formula & case & functional & ionization energy [eV] \\
\hline
diamond cubic Sn(001) surface & hydrogen-terminated film, 5.0 Å thick & PBE & 5.46 \\